Q: What does r2SCAN give for Y₂NbPt₄Ge₃ (P-4m2)?
A: The occupation n_4d per Y atom is 2.0, the yttrium 4d band centre (filled states only, Fermi level at zero) is -2.64 eV, the occupation n_4d per Nb atom is 4.3, the niobium 4d band centre (filled states only, Fermi level at zero) is -2.77 eV, the occupation n_5d per Pt atom is 8.9 and the platinum 5d band centre (filled states only, Fermi level at zero) is -4.20 eV.

Q: What does r2SCAN give for CaMg3Ga2 (Immm)?
A: The plasma frequency is 3.83 eV, the Fermi-surface rms average of vF is 6.52 ×10⁵ m/s, the bulk resistivity × electron mean free path is 22.9 ×10⁻¹⁶ Ω m², the minimum unscreened plasma frequency is 3.18 eV, the maximum plasma frequency is 4.29 eV and the ρλ product along the best axis is 17.9 ×10⁻¹⁶ Ω m².

Q: What does r2SCAN give for BaRuIn₄ (Pmma)?
A: The ε2^inter(0.5 eV) is 34, the ε2^inter(0.75 eV) is 25, the ε2^inter(1 eV) is 20, the ε2^inter(1.25 eV) is 22, the ε2^inter(1.5 eV) is 25 and the ε2^inter(2 eV) is 22.

Q: What does r2SCAN give for AgAl₂O(BO₃)₂ (C2)?
A: The Bader volume averaged over Ag sites is 15.4 Å³, the Bader volume averaged over Al sites is 3.6 Å³, the Bader volume averaged over B sites is 1.6 Å³ and the Bader volume averaged over O sites is 17.0 Å³.

Task: estimate the r2SCAN shifted to the HSE06 gap result for AgBi₂F₈ (C2/m).
Answer: long-wavelength index of refraction 1.99, high-frequency dielectric constant ε∞ 3.96, index of refraction at 589 nm 2.09, long-wavelength Δn 0.497, Δn(589 nm) 0.677 and photon energy hν at the 1 per micron onset of direct absorption 1.92 eV

Q: What does r2SCAN give for Mn₂CoIr (I-4m2)?
A: The ε2^inter(0.5 eV) is 34, the ε2^inter(0.75 eV) is 30, the ε2^inter(1 eV) is 36, the ε2^inter(1.25 eV) is 41, the ε2^inter(1.5 eV) is 40 and the ε2^inter(2 eV) is 23.

Task: estimate the r2SCAN+rVV10 result for Y₅Sb₄Te (I4/mmm).
Answer: ε2^inter(3 eV) 10 and ε2^inter(5 eV) 9.8

Task: estimate the r2SCAN+SOC result for Ni₈RuSe₈ (Fm-3m).
Answer: spin-only saturation magnetization μ₀M_s 0.06 T

Task: estimate the r2SCAN result for YNi5Ga7 (Imm2).
Answer: plasma frequency 2.69 eV, Fermi-surface rms average of vF 3.43 ×10⁵ m/s, bulk resistivity × electron mean free path 27.3 ×10⁻¹⁶ Ω m², minimum unscreened plasma frequency 2.07 eV, maximum plasma frequency 3.53 eV and ρλ product along the best axis 17.5 ×10⁻¹⁶ Ω m²

Q: What does r2SCAN give for CrNi2Pt (P4/mmm)?
A: The hyperbolic spectral bandwidth Δ(ħω) is 0.00 eV and the average interband ε₂ between 800 and 2500 nm is 38.

Task: estimate the r2SCAN result for PbMnIn4S8 (R3m).
Answer: Mn-site μ_spin magnitude (incl. SOC) 4.23 μB

Task: estimate the r2SCAN result for LaMgIn₂Al (I-4m2).
Answer: La-5d N(EF) per eV per La atom 1.07, La-4f N(EF) per eV per La atom 0.20, In-5s N(EF) per eV per In atom 0.15, In-5p N(EF) per eV per In atom 0.30 and Al-3p N(EF) per eV per Al atom 0.24

Q: What does r2SCAN give for ScNiPdZn (F-43m)?
A: The color coordinate L* is 75, the a* is 3, the b* is 7 and the CIELAB chroma C* is 8.

Task: estimate the r2SCAN result for V₁₁Al (Immm).
Answer: calculated electronic band gap 0.0 eV

Task: estimate the r2SCAN result for Sc₂MgPt₄Ga (R-3m).
Answer: plasma frequency 6.09 eV, Fermi-surface rms average of vF 7.42 ×10⁵ m/s and bulk resistivity × electron mean free path 10.1 ×10⁻¹⁶ Ω m²

Task: estimate the r2SCAN result for La2Ir3AuGe4 (P-4m2).
Answer: ε2^inter(0.5 eV) 70, ε2^inter(0.75 eV) 57, ε2^inter(1 eV) 38, ε2^inter(1.25 eV) 29, ε2^inter(1.5 eV) 18 and ε2^inter(2 eV) 11